First-principles data

1. Si3CO8 (P1): N12 conduction-band effective mass 0.65 m_0
2. Mo4InB2P (P-6m2, No. 187): MACE-MPA-0 (machine-learned potential) K0 170 GPa
3. Mg-Y-Cu-Ni compound Mg3Y6Cu2Ni (Cmmm, No. 65): AM05 (remark: doubtful: it includes the strain energy of another functional's geometry) formation energy referenced to the P4/mmm phases of MgY2Cu and MgY2Ni -4.204 meV per atom
4. Ta-Rh-Ni compound TaRhNi2 (P4/mmm, No. 123): HSE06 DOS near EF (about ±0.2 eV) 0.180 states/eV per atom, mean magnitude of the group velocity on the Fermi surface 4.224 10⁵ m/s
5. BaHfSiO5 (C2/c): HSE06+BSE binding energy of the first direct exciton 0.977 eV, 589 nm refractive index with excitonic contributions included 1.955
6. BaRh2GeAs (I4mm, No. 107), -1.5% biaxial strain in the (001) plane: HSE06 lowest zone-centre optic mode frequency (negative when imaginary) 81.22 cm⁻¹
7. HfZr2SiC4 (P3m1, No. 156): r2SCAN (remark: without LO-TO splitting) maximum zone-center phonon frequency (no LO-TO splitting) 767 cm⁻¹
8. KNaYScS4 (P2/m): r2SCAN lowest zone-centre optic mode frequency (negative when imaginary) 91.20 cm⁻¹, orientationally averaged electronic relative permittivity εr,∞ 4.900, n∞ (orientational average) 2.214